antimony(III) sulfide (P21/m, no. 11) was studied in DFT (PBEsol), where its average of the 6 shortest interatomic distances from the Sb site equals 2.788 Å.
Within DFT (PBEsol), Na2YSbTe4 (P2/m) is found to have an average of the 6 shortest interatomic distances from the Sb site of 3.053 Å.
Within DFT (r2SCAN), SnSb2O6 (C2/c, no. 15) is found to have an average of the 6 shortest interatomic distances from the Sb site of 2.008 Å.
Sr2HfSbO6 (P21/c) was studied in DFT (r2SCAN), where its average of the 6 shortest interatomic distances from the Sb site equals 2.131 Å.
ordered K0.5Rb0.5CdSbCl6 (C2, no. 5) was studied in DFT (r2SCAN), where its average of the 6 shortest interatomic distances from the Sb site equals 2.669 Å.